Simulation summary

- Zr3N2 (C2/m), Ti substituting for Zr (site 1 of 2), 1 in 21: MACE-MPA-0 (machine-learned potential) ΔE_sub 0.42 eV
- aluminum arsenide (#136), Sb(As), 1-in-16 replacement: HSE06 (remark: doubtful: it includes the strain energy of another functional's geometry) ΔE_sub 0.94 eV
- SiS2 (P21/c), Cr substituting for Si, 1 in 12: MACE-MPA-0+D3(BJ) (machine-learned potential) ΔE_sub 1.12 eV
- TlFr4F5 (#79), Cl(F) (5-fold site), 1-in-15 replacement: HSE06 ΔE_sub 1.67 eV
- Ga5InN3As3 (#156), C(N) (site 1 of 3), 1-in-12 replacement: LDA (remark: doubtful: it includes the strain energy of another functional's geometry) ΔE_sub 2.01 eV
- Zn5Cd2S5Se2 (#160), Sb(S) (site 4 of 5), 1-in-15 replacement: r²SCAN+D3(BJ)-ATM ΔE_sub 3.35 eV
- Si4CGe3 (#25), Sn(C), 1-in-4 replacement: PET-OMAD-S (machine-learned potential) ΔE_sub -0.65 eV
- ε-tantalum nitride (#189), Li(Ta) (6-fold site), 1-in-18 replacement: optPBE-vdW (remark: doubtful: it includes the strain energy of another functional's geometry) ΔE_sub 1.20 eV
- triclinic iridium ditelluride, As(Te) (site 3 of 5), 1-in-30 replacement: TM (remark: doubtful: it includes the strain energy of another functional's geometry) ΔE_sub 0.34 eV
- AlCo7 (#225), Ga(Co) (next to 12 Co), 1-in-28 replacement: r2SCAN ΔE_sub -0.36 eV
- In2NiIrMg4 (#187), Ag(Mg) (next to 3 In, 3 Ir, 4 Mg and 1 Ni), 1-in-16 replacement: SevenNet-l3i5 (machine-learned potential) ΔE_sub -0.03 eV
- Rh3Ir (#139), Ru(Rh) (site 1 of 2), 1-in-24 replacement: HSE06 (remark: doubtful: it includes the strain energy of another functional's geometry) ΔE_sub 0.13 eV
- ZrPt3TeSe7 (#156), Br(Se) (site 7 of 7), 1-in-21 replacement: rVV10 ΔE_sub 0.21 eV
- HfO2 (P42/nmc), W substituting for Hf, 1 in 16: HSE06 (remark: doubtful: two programs disagree under PBEsol) ΔE_sub 6.21 eV
- Ga4In4As3Sb5 (#1), P(As) (site 2 of 2), 1-in-6 replacement: HSE06 ΔE_sub 0.08 eV
- FeSi (Pm-3m), Sb substituting for Fe, 1 in 16: rSCAN (remark: doubtful: it includes the strain energy of another functional's geometry) ΔE_sub 8.02 eV
- Sn2Rh3Ca (#183), Ta(Ca), 1-in-6 replacement: LDA (remark: doubtful: it includes the strain energy of another functional's geometry) ΔE_sub 1.82 eV
- ordered Sn0.2Ge0.8 (#12), Sb(Sn), 1-in-6 replacement: r²SCAN-L (remark: doubtful: it includes the strain energy of another functional's geometry) ΔE_sub 0.17 eV
- W3Mo5 (Im-3m), Pb substituting for Mo (next to 8 Mo), 1 in 20: PET-OMat-S (machine-learned potential) ΔE_sub 2.43 eV
- Ag2HgSiS4 (Pmn21), In substituting for Hg, 1 in 4: WC (remark: doubtful: it includes the strain energy of another functional's geometry) ΔE_sub 0.42 eV
- LiNbO3-type ZnTiO3 (R3c), V substituting for Ti, 1 in 8: HSE06 (remark: doubtful: it includes the strain energy of another functional's geometry) ΔE_sub 2.05 eV
- V2Ta2SrO11 (#8), Zr(Ta) (site 2 of 2), 1-in-4 replacement: N12 (remark: doubtful: it includes the strain energy of another functional's geometry) ΔE_sub 1.14 eV
- CaRhIn4 (Pmma), Zn substituting for In (next to 2 Ca, 8 In and 2 Rh), 1 in 16: r2SCAN ΔE_sub 0.28 eV
- Sn2Ca4N (#141), P(N), 1-in-4 replacement: HSE06 ΔE_sub 0.35 eV